Calculated properties

crystal & symmetry & system & theory & result \\
\hline
CuRh4Zr5 & P4/mmm & (110) surface plane, 7.0 Å film & AM05 & DOS within ~0.2 eV of EF 0.758 states/eV per atom \\
Cu3Ag2Pt & R3m & (11-20) surface plane, 4.1 Å film & DFT-HSE06 & work function 4.40 eV \\